Calculated properties

compound  space group  case  functional  calculated band gap [eV]  experimental value
Pb3CdSe4  R-3m  -  DFT (PBEsol)  0.33  -
Cu2TaNbO6  R-3  1 + 1 superlattice  DFT (LDA)  0.54  -
WSSe  -  sheet, 2L, θ = 180°, S atop Se  DFT (PBE)  1.06  -
CuRh  P-3m1  3 + 3 superlattice  DFT (PBEsol)  0.00  -
Mo2AsPO  P2/m  1:1 superlattice  DFT (PBEsol)  0.00  -
Pt2GeSi  Pmc21  -  PW91  0.00  -
Bi2Te3  -  sheet, two layers, parallel, Te over Bi  RPBE+D3  0.75  -
InGaAl2N4  Pm  2:2 superlattice  HSE06@PBE  2.63  -
tungsten disulphide  -  sheet, 180°-twisted bilayer, S-on-S stacking  HSE06@PBE  2.20  -
MgTlH3  Pm-3m  -  PBE0@PBE  2.04  -
InAlAsP  Pmm2  -  GW (G0W0@PBE)  1.62  -
AlAsS2Se2  P-4  -  PBE+rVV10L  1.14  -
TiMoS4  P-6m2  -  HSE03  0.00  -
Sn2Pb2Se2TeS  P4/mmm  1 + 1 superlattice  DFT (PBE)  0.00  -
molybdenum disulphide  -  sheet, 2L, θ = 180°, S atop Mo  hybrid DFT (HSE06)  1.82  -
TiNbCN  P3m1  -  DFT (PBEsol)  0.00  -
Cs2SnGeI4Br2  Pmmm  2:2 superlattice  HSE06@PBE  1.63  -
BaSrHf2O6  P4/mmm  -  HSE06@PBE  5.39  -
In3Ga3P2As2Sb2  Pmn21  2:2 superlattice  DFT (LDA)  0.00  -
AlInGaP2As  Pmm2  1:1 superlattice  DFT (PBEsol)  0.96  -
hexagonal close-packed palladium  -  -  DFT (r2SCAN)  0.00  Pd (Fm-3m): band gap = 0 eV (a metal, no gap)
Bi2SeTe2  -  sheet, 2L, θ = 180°, Te atop Se  LDA (VWN)  0.46  -
wurtzite AlN  P63mc  -  DFT (PBEsol)  4.08  band gap = 6.28 eV (hexagonal, 0 K)
GeBi2Te4  -  sheet, 180°-twisted bilayer, Te-on-Te stacking  DFT (PBEsol)  0.00  -
hexagonal InGaO3  P63/mmc  -  HSE06@PBE  3.13  InGaO3 (β-Ga2O3 type, C2/m): band gap = 3.3 eV (approximate)
MoWSSe3  P3m1  2:2 superlattice  HSE03  1.04  -
Pb2CSi  R3m  -  WC  0.00  -
TaInS2  P-6m2  -  revPBE  0.00  -
CrMo  Cmme  2:2 superlattice  DFT (PBEsol)  0.00  -
hafnium disulphide  -  sheet, parallel bilayer, S-on-S stacking  DFT (LDA)  0.90  -
ZrSSe  -  sheet, bilayer, 0° twist, Se atop Zr  hybrid DFT (HSE06)  1.08  -
Ni2GeSi  Pmc21  -  DFT (PBE)  0.00  -